First-principles data

| crystal | symmetry | theory | calculated band gap [eV] |
|---|---|---|---|
| GaTi3B2 | Pmmm, No. 47 | DFT (PBE) | 0.0 |
| VNa2Cl4 | Cmmm, No. 65 | r2SCAN+U | 3.1 |
| FeCa4O5 | C2/m, No. 12 | r2SCAN+U | 2.6 |
| Zn(OH)Cl | P21 | r2SCAN meta-GGA | 4.1 |
| Al5NiYSi | R3m, No. 160 | DFT (PBE) | 0.0 |
| calcium acetylide (CaC2) | I4/mmm, No. 139 | DD-r2SCANH | 3.7 |
| C2H4OBr2 | P21212 | r2SCAN+D4 | 4.6 |
| RhMoB | Pnma, No. 62 | r2SCAN meta-GGA | 0.0 |